When the band of the Ru-C stretch of CH bonded to two C and Ru (mixed with the skeletal bend at CH bonded to two C and Ru; one mode per cell) at the reacting site after the step Ru(chd)(CO)3 → Ru(chd)(CO)2* + CO (chd = 1,3-cyclohexadiene) on (101)-oriented alpha-cristobalite SiO2 with 4.9 Q3 Si-OH surface sites per nm² (1.6 nm² supercell) is calculated with PBEsol (remark: not checked against measurements; the product may have lower forms; less sure, as it couples to atoms that were held), the infrared intensity (per cell, field normal to the surface) is 1.2 km/mol.